First-principles data

AlMg3Mo6N12Ni (P312, trigonal), double counting: fixed, bands: r2scan, kelvin: 600 by r2SCAN+DMFT at 600 K with a fixed double counting → relative DMFT spectral weight of the magnetic ions at the poorer gap edge (taken as 0 for no gap or a gap set by a wide band) 0.00 %
BaBiSbSe2 (P3m1, trigonal) by r²SCAN → average volume per atom 33.1 A^3/atom